formula & system & functional & remark & d(H–Ta) of the new bond in the product [Å] \\
\hline
amorphous Ta$_2$O$_5$ with 4.7×10¹⁴ OH/cm² & reaction C2H3O2* + H2 → AcOH + H* at a full inhibitor layer of acetic acid (bound by AcOH + OH* → C2H3O2* + H2O; 3.9 per nm²), supercell area of 1.27 nm² & r2SCAN+rVV10 & one patch of a glass that a learned potential made; the reference surface relaxed to a lower form; the slab has a lower form & 1.77 \\